DFT results

HfZrO4 (space group Pc), complex formed by a substitutional tantalum impurity at the hafnium site and a substitutional fluorine impurity at the oxygen site, polar orthorhombic phase, Hf and Zr in alternate (001) planes, charge -1, spin 1/2, on the O site with 2 Hf and 2 Zr at a mean 2.19 Å, about C1 symmetry, nucleus: Zr with 7 O at 2.04 to 2.31 Å, 3.17 Å from the atom with the most spin / DD-PBE0 on HSE06 geometries (remark: this charge is never the stable one) / ∫(ρ↑ − ρ↓) dV over the atom's Voronoi cell 0.099 electrons
orthorhombic HfO2 (space group Pca2_1), complex formed by a vacant oxygen site and a substitutional zirconium impurity at the hafnium site, charge -1, spin 1/2, on the O site with 4 Hf at a mean 2.18 Å, about C1 symmetry, nucleus: Hf with 6 O at 2.04 to 2.22 Å, 3.36 Å from the atom with the most spin / DD-PBE0 on HSE06 geometries (remark: the electron may be partly the host's own) / ∫(ρ↑ − ρ↓) dV over the atom's Voronoi cell 0.116 electrons
GaN, complex formed by a substitutional sulfur impurity at the nitrogen site and a substitutional manganese impurity at the gallium site, charge 0, spin 5/2, about Cs symmetry, nucleus: Mn with 3 N at 2.02 to 2.03 Å and 1 S at 2.33 Å, part of the defect and with the most spin / DD-PBE0 on HSE06 geometries / ∫(ρ↑ − ρ↓) dV over the atom's Voronoi cell 4.463 electrons
4H-SiC (space group P63mc), vanadium (V, which isn't a vacancy) on Si's site next to a vacancy of C, 4H polytype, charge +1, spin 1, on the hexagonal site of C and the hexagonal site of Si, about C3v symmetry, nucleus: Si with 4 C at 1.86 to 1.90 Å, 3.09 Å from the atom with the most spin, mean of 6 alike / hybrid DFT (HSE06) / ∫(ρ↑ − ρ↓) dV over the atom's Voronoi cell 0.007 electrons / net s-electron spin within the atom's projector augmented-wave sphere 0.003 electrons / site-projected net spin of p character (PAW sphere) 0.003 electrons
diamond cubic Si (space group Fd-3m), S on Si's site next to interstitial F, charge 0, spin 1/2, about Cs symmetry, nucleus: Si with 1 F at 1.62 Å and 3 Si at 2.32 to 2.33 Å, 4.42 Å from the atom with the most spin / r²SCAN on HSE06 geometries (remark: probably depends on the cell's size; sensitive to the k-mesh) / ∫(ρ↑ − ρ↓) dV over the atom's Voronoi cell 0.021 electrons
monoclinic ZrO2 (space group P21/c), Ge on Zr's site next to Si on Zr's site, charge +1, spin 1/2, about C1 symmetry, nucleus: Zr with 7 O at 2.04 to 2.27 Å, 2.25 Å from the atom with the most spin / PBEsol on HSE06 geometries / ∫(ρ↑ − ρ↓) dV over the atom's Voronoi cell -0.003 electrons
GaP, complex formed by a substitutional magnesium impurity at the gallium site and a substitutional cadmium impurity at the gallium site, charge -1, spin 1/2, about Cs symmetry, nucleus: P with 4 Ga at 2.36 to 2.37 Å, 7.72 Å from the atom with the most spin / PBEsol on HSE06 geometries / ∫(ρ↑ − ρ↓) dV over the atom's Voronoi cell 0.030 electrons
hexagonal La2O3, complex formed by a vacant lanthanum site and a substitutional germanium impurity at the lanthanum site, charge -1, spin 1/2, about C1 symmetry, nucleus: La with 7 O at 2.35 to 2.69 Å, 2.69 Å from the atom with the most spin / DD-PBE0 on HSE06 geometries (remark: this charge is never the stable one) / ∫(ρ↑ − ρ↓) dV over the atom's Voronoi cell -0.005 electrons
rutile SnO2 (space group P42/mnm), Y on Sn's site, charge 0, spin 1/2, about Cs symmetry, nucleus: Sn with 6 O at 2.06 to 2.08 Å, 3.63 Å from the atom with the most spin / PBEsol on HSE06 geometries / ∫(ρ↑ − ρ↓) dV over the atom's Voronoi cell -0.001 electrons